| formula | symmetry | system | method | remark | result |
|---|---|---|---|---|---|
| GaO3Y | C2/c | - | LDA | - | theoretical width of the largest electronic gap close to EF 3.166 eV; theoretical occupied-unoccupied gap 3.166 eV |
| AlCu4Ge3Sr2 | P-4m2 | - | r²SCAN | - | near-Fermi-level density of states (DOS, window half-width ≈ 0.4 eV) 0.399 states/eV per atom |
| Co3Ni3Pt2 | P-4m2 | neutral platinum on the nickel site (PtNi) (next to 4 Co, 4 Ni and 4 Pt), 32-atom supercell | r²SCAN | - | mean radial shift ⟨Δr⟩ of the defect's first neighbours (negative if inward) 0.044 Å; maximum host-atom displacement Δr_max 0.059 Å |
| GaAl5As3Sb3 | P3m1 | S substituting for As (next to 1 Al and 3 Ga), 1 in 12 | r²SCAN | doubtful: the moment doesn't fit the electron count, so bands are partly filled on this k-mesh | net magnetic moment of the simulation cell (spin only) 0.770 μ_B; max. atomic spin moment ms 0.084 μ_B |